Calculated properties

harmonic transition-state theory on RPBE//rev-vdW-DF2 predicts that adsorbed HCOOH splitting into adsorbed HCO and OH on Rh(211) predosed with 1.7 (Cp) per nm² (lateral cell area: 1.78 nm²) (remark: the search may have missed a lower arrangement of the layer; any barrier to entering the layer is left out) has a log10 of the reactive uptake coefficient at 300 °C, excluding site blocking by the layer of -9.3.

harmonic transition-state theory on RPBE//rev-vdW-DF2 gives the reaction Si2Cl6* → 2 SiCl3* on Si-terminated PtSi(011) (axes b < a < c) precovered with 3.8 CH2CHCH2 per nm² (lateral cell area: 1.58 nm²) (remark: the barrier may be too low, as DFT didn't follow the whole path; DFT didn't follow the whole path; may be too fast, as any rise to the separated fragments isn't counted) a log10 of the reactive uptake coefficient at 300 °C, excluding site blocking by the layer of -23.4.

harmonic transition-state theory on RPBE//rev-vdW-DF2 gives the reaction Si3H8* → SiH3SiHSiH3* + H* on Si-terminated MnP-type RhSi(011) (axes b < a < c) precovered with 8.8 Cl per nm² (1.58 nm² cell) (remark: the barrier may be far too high, as the path may not begin at the reactant's lowest pose; the layer rearranges into a higher form than its reference, and a lower one may exist; the barrier may be too low, as DFT didn't follow the whole path) a log10 of the reactive uptake coefficient at 300 °C, excluding site blocking by the layer of -24.9.

harmonic transition-state theory on RPBE//rev-vdW-DF2 gives H loss from SiH$_3$CH$_3$* to give SiH$_2$CH$_3$* and H* on the Si-terminated (112) facet of tetragonal-phase WSi$_2$ already carrying 8.0 Cl adatoms per nm² (lateral cell area: 1.24 nm²) (remark: the layer has a lower arrangement that the search missed; the surface itself rearranges; counts from the reactant's rearranged layer; the top may be too high, as its layer is in a higher form than the reactant's; may include a further rebuilding of the surface) a log10 of the reactive uptake coefficient at 300 °C, excluding site blocking by the layer of -28.2.

harmonic transition-state theory on RPBE//rev-vdW-DF2 predicts that the reaction Co(acac)3* → Co(CH3C(O)CHC(CH2)O)(acac)2* + H* on Co/Si-terminated CoSi(100) precovered with 10.2 H per nm² (1.56 nm² cell, acac: acetylacetonate) (remark: may be too fast, as any rise to the separated fragments isn't counted) has a log10 of the reactive uptake coefficient at 300 °C, excluding site blocking by the layer of -42.0.

harmonic transition-state theory on r2SCAN+rVV10//rev-vdW-DF2 gives the reaction Ru(CH2CHCHCH2)(PhEt)* → Ru(PhEt)* + CH2CHCHCH2* on Ru(0001) precovered with 7.5 CO per nm² (1.59 nm² cell, PhEt: ethylbenzene) (remark: the same calculation in rev-vdW-DF2 missed its lab check on clean surfaces' barriers; a lower path may have been missed; only an estimate, as no saddle converged; may be too fast, as any rise to the separated fragments isn't counted) a log10 of the reactive uptake coefficient at 300 °C, excluding site blocking by the layer of -0.4.

harmonic transition-state theory on optB88-vdW//rev-vdW-DF2 gives the elementary step MoF$_6$* → MoF$_5$* + F* on Si-terminated MoSi$_2$(112) (tetragonal phase) at an initial F* coverage of 14.5 nm⁻² (lateral cell area: 1.24 nm²) (remark: the same calculation in rev-vdW-DF2 missed its lab check on clean surfaces' barriers; the layer has a lower arrangement that the search missed; the surface itself rearranges; counts from the reactant's rearranged layer; the top may be too high, as its layer is in a higher form than the reactant's; may include a further rebuilding of the surface; any barrier to entering the layer is left out; no saddle was found on the path) a log10 of the reactive uptake coefficient at 300 °C, excluding site blocking by the layer of 0.0.

harmonic transition-state theory on RPBE//rev-vdW-DF2 predicts that the reaction Co(CO)4* → Co(CO)3* + CO* on Al/Co-terminated CoAl(110) precovered with 2.2 CH3CH(CH2)CH3 per nm² (0.91 nm² cell) (remark: may be too fast, as any rise to the separated fragments isn't counted) has a log10 of the reactive uptake coefficient at 300 °C, excluding site blocking by the layer of 0.0.